First-principles data

transition-state theory on r²SCAN+rVV10 gives the reaction Si-C + HBr → Si-Br + H-C of one molecule with one Si-C bond in amorphous hydrogenated silicon carbide (a-SiC:H) containing 42 at.% hydrogen (Si40C44H60 model) (one site picked for a low TS, d(Si–C) = 1.9 Å, CN(attacked Si) = 4 C, CN(leaving C) = 4 Si, ∠Si–C–Si = 84°, 104°, 136° to the bond) (remark: not checked against measurements; the glass is a bond-switching model; the highest of 2 saddles; the molecule is no longer intact at the start; rough, as the saddle's unstable mode wasn't resolved; no tunnelling or back reaction) a log10 prefactor (s⁻¹, incl. ZPE term, 25 °C) of 11.7, a log₁₀ of the elementary-step rate constant in s⁻¹ once the molecule has reached the bond, at 400 °C of 8.1, a log10 prefactor (s⁻¹, incl. ZPE term, 400 °C) of 12.1, a log₁₀ of the elementary-step rate constant in s⁻¹ once the molecule has reached the bond, at 900 °C of 9.9 and a log10 prefactor (s⁻¹, incl. ZPE term, 900 °C) of 12.2. r²SCAN on HSE06 geometries gives a Sn_In-C_O pair in cubic indium sesquioxide (charge 0, spin 1/2, on the In site with 6 O at a mean 2.18 Å, about C1 symmetry, nucleus: In with 5 O at 2.14 to 2.43 Å and 1 C at 2.18 Å, 2.18 Å from the atom with the most spin) (remark: the isotropic part lacks core polarization) an isotropic hyperfine coupling constant a_iso for ¹¹⁵In of -225 MHz and an axial component of the ¹¹⁵In hyperfine tensor, (A∥ − a_iso)/2 of 4.24 MHz.